* amorphous In-Zn-O with In:Zn = 1:5, O atom (bonded to 1 In and 3 Zn at 1.96 to 2.23 Å) (the higher in coupling of 2 such), sample 2, generated by quenching, no defect introduced: r²SCAN with semicore states (remark: such values missed their lab check; a learned potential made the glass) ¹⁷O quadrupole coupling constant (C_Q) -2.94 MHz
* monoclinic HfO2 (space group P21/c), interstitial Hf, net spin 0 μB at charge 0 and 1 μB at charge -1: HISS (remark: a lower electronic state was found; such values missed their lab check) vertical photoionisation energy for electron release from charge state -1 1.41 eV
* GaN(0001), with three F for every four top Ga atoms, etch step *GaF2 + *N + HF(g) + HF(g) → *GaF2-F + *N-H + HF(g) (HF splitting its H-F bond over GaF2 and N, with a second HF as the proton's relay), cell area 1.05 nm²: ωB97M-V//r²SCAN+rVV10 (remark: not checked against measurements; a barrierless path may exist; a higher saddle may lie on the way; the polar slab has an unscreened field; the saddle covers only a later part of the step) energy barrier from the adsorbed state 2.32 eV, transition-state energy relative to the separated reactants -0.01 eV
* InGaZnO₄ (amorphous, low density, 4.75 g/cm³), O atom (bonded to 1 In and 3 Zn at 1.98 to 2.12 Å), sample 5, generated by quenching, no defect introduced: r²SCAN (remark: such values missed their lab check; a learned potential made the glass) ¹⁷O quadrupole coupling constant (C_Q) -3.16 MHz, electric field gradient asymmetry parameter 0.68